First-principles data

Calculations on Ca-site Ba in powellite (CaMoO4) (site fraction 1/8) with r2SCAN yield an a-axis lattice constant of 5.278 Å, a unit cell dimension c of 11.56 Å, an average of the 8 shortest interatomic distances from the doping site of 2.646 Å and a volume change per atom of 3.625 %.